Calculated properties

beta-Ga2O3 (space group C2/m), Mo on Ga's site, charge +2, spin 1/2, on the Ga site with 6 O at a mean 2.00 Å, about Cs symmetry, nucleus: Ga with 4 O at 1.81 to 1.94 Å, 3.38 Å from the atom with the most spin
functional: DD-PBE0 on HSE06 geometries
remark: the isotropic part lacks core polarization
Fermi contact term for ⁶⁹Ga: 5.83 MHz
dipolar hyperfine coupling T(⁶⁹Ga) (A∥ = A_iso + 2T): 0.44 MHz

alpha-GaN, gallium-site potassium (KGa), charge +1, spin 3/2, about Cs symmetry, nucleus: Ga with 4 N at 1.93 to 1.95 Å, 1.95 Å from the atom with the most spin
functional: HSE06 hybrid DFT
remark: a state with opposed spins is lower; the ground state is unsure; the isotropic part lacks core polarization
Fermi contact term for ⁶⁹Ga: -29.7 MHz
dipolar hyperfine coupling T(⁶⁹Ga) (A∥ = A_iso + 2T): -0.36 MHz